compound	symmetry	case	functional	remark	energy of formation [eV]
Zn₃CdBe₄Te₈	P3m1	neutral V(Be) (site 2 of 4), supercell size: 48 atoms, reference: pure elements	r2SCAN+rVV10	-	2.18
Ca3Pd2In3Ge	P31m	neutral In vacancy, 27-atom cell, from the pure elements	DFT-r2SCAN	-	1.37
Ca3CuIn3Si2	P31m	neutral Si vacancy, 27-atom cell, from the pure elements	MACE-MPA-0 (machine-learned potential)	-	0.49
CrCuGeS₄	C2/m	neutral V(Ge), supercell size: 28 atoms, reference: pure elements	r2SCAN+rVV10	-	3.71
I	P2/c	neutral Xe interstitial, 32-atom cell, from the pure elements	rVV10	-	1.82
GaCoFeV	F4̄3m	neutral Vac(Co), supercell size: 32 atoms, reference: pure elements	MACE-MPA-0 (machine-learned potential)	-	0.93
Sr4Te3	R-3m	neutral Te interstitial, 28-atom cell, Sr-rich	MACE-MPA-0+D3(BJ) (machine-learned potential)	-	-0.37
Ti₃Te₅	P1̄	neutral V(Ti) (site 4 of 4), tellurium-rich, 32 atoms/cell	BEEF-vdW	doubtful: it includes the strain energy of another functional's geometry	0.30
Ir₅Ta₃	Cmmm	neutral V(Ir) (site 3 of 3), iridium-rich, 32 atoms/cell	DFT-HSE06	doubtful: it includes the strain energy of another functional's geometry	3.02
NiScMg	P4/mmm	neutral V(Ni), supercell size: 24 atoms, reference: pure elements	DFT-PBEsol	-	1.24
Sn₃Hf₂S₄Se₆	P3m1	neutral Snᵢ, supercell size: 45 atoms, reference: pure elements	MACE-MPA-0+D3(BJ) (machine-learned potential)	-	0.07
Zn4S2SeTe	I-4	neutral Li interstitial, 32-atom cell, from the pure elements	PET-OMat-S+D3(BJ) (machine-learned potential)	-	-0.20
Al₂Cu₂Co₂TiHf	P4̄m2	neutral Ti(Cu), supercell size: 32 atoms, reference: pure elements	DFT-PBEsol	-	0.23
In₃Ti₅	Cmmm	neutral V(In) (next to 4 In and 8 Ti), indium-rich, 32 atoms/cell	DFT-HSE06	doubtful: it includes the strain energy of another functional's geometry	2.23
GaIr₂Ca₂Si	P4mm	neutral Oᵢ, supercell size: 24 atoms, reference: pure elements	DFT-HSE06	doubtful: it includes the strain energy of another functional's geometry	-4.62
TaHfB₄	P6/mmm	neutral V(Ta), supercell size: 54 atoms, reference: pure elements	r2SCAN+SOC	doubtful: it includes the strain energy of another functional's geometry	1.16
GeSiC	P1	neutral Si-on-Ge antisite (site 4 of 4), 48-atom cell, from the pure elements	DFT-PBEsol	-	-0.54
MoNbCN	P6̄m2	neutral Nb(Mo), supercell size: 32 atoms, reference: pure elements	DFT-HSE06	doubtful: it includes the strain energy of another functional's geometry	-1.06
AgGaAl5	P4/mmm	neutral Al interstitial, 28-atom cell, from the pure elements	LAK	doubtful: it includes the strain energy of another functional's geometry	-0.17
HfSc₂B₆	P6/mmm	neutral V(Sc), supercell size: 27 atoms, reference: pure elements	PET-MAD-S 1.6 (machine-learned potential)	-	4.74
SnAlPt₅	P4/mmm	neutral Pt(Sn), supercell size: 28 atoms, reference: pure elements	DFT-r2SCAN	-	1.86
Al₄Zn₄Mg₅	P1̄	neutral Zn(Mg) (4-fold site), supercell size: 26 atoms, reference: pure elements	PET-MAD-S 1.6 (machine-learned potential)	-	0.07
Sn₂Zr₄CN	P3̄m1	neutral V(Zr) (next to 3 N), supercell size: 32 atoms, reference: pure elements	r2SCAN+SOC	doubtful	2.54
CdMgSTe	Pmm2	neutral S(Te), supercell size: 32 atoms, reference: pure elements	r2SCAN+D3(BJ)-ATM	-	-0.98
InZr₆Hf	P4/mmm	neutral Inᵢ, supercell size: 32 atoms, reference: pure elements	r2SCAN+SOC	doubtful: it includes the strain energy of another functional's geometry	2.23
Pb₂SrO₂Cl₂	C2/m	neutral Liᵢ, supercell size: 28 atoms, reference: pure elements	rSCAN	doubtful: it includes the strain energy of another functional's geometry	-0.25
ZrYSe₃	P1̄	neutral V(Zr), supercell size: 30 atoms, reference: pure elements	vdW-DF-C09	doubtful: it includes the strain energy of another functional's geometry	1.80
Ti2Al2Hf2C5	R-3m	neutral Ti vacancy, 33-atom cell, from the pure elements	DFT-HSE06	doubtful: it includes the strain energy of another functional's geometry	5.16
NiGe2	Fm-3m	neutral Ge vacancy, 24-atom cell, Ge-rich	PET-OMat-S (machine-learned potential)	-	0.95
BiPt₉Hf₂	P4/mmm	neutral V(Pt) (site 3 of 4), supercell size: 24 atoms, reference: pure elements	DFT-PBEsol	-	2.18
Mo₃WS₄Se₂Te₂	P3m1	neutral V(Se) (site 2 of 2), supercell size: 36 atoms, reference: pure elements	PET-MAD-S 1.6+D3(BJ) (machine-learned potential)	-	2.86
CuPtW	P4/nmm	neutral Hᵢ, supercell size: 54 atoms, reference: pure elements	DFT-r2SCAN	-	0.31